DFT-PBEsol predicts that Fe₆GaGe (space group No. 187) has a computed bandgap energy of 0.00 eV.